Computed values

With rev-vdW-DF2, we obtain for Ta2Si4C3Ge3 in P3m1 a calculated density of 6.488 g/cc, an average nearest-neighbor distance ⟨dNN⟩ of 2.090 Å, an a of 3.318 Å, a length of lattice vector c of 19.55 Å and a mean first-shell distance ⟨R⟩ for the Ta site of 2.029 Å. Calculations on Sc3Y2AlN6 in Cm with GGA-PBEsol yield a calculated density of 4.944 g/cc, an average nearest-neighbor distance ⟨dNN⟩ of 2.177 Å, an a of 10.68 Å, a b of 3.241 Å, a length of lattice vector c of 9.065 Å and a lattice parameter β (conventional cell) of 114.8 degrees.